detailed balance with unit sticking on rev-vdW-DF2 gives Mo(111) with adsorbed MoOF3 (remark: this method missed its lab check on binding energies; some starts fell apart, so it may be short-lived) a log10 of the desorption rate constant in s⁻¹ (200 °C) of -40.0, a log10 of the desorption rate constant in s⁻¹ (300 °C) of -29.7 and a log10 of the desorption rate constant in s⁻¹ (400 °C) of -22.5.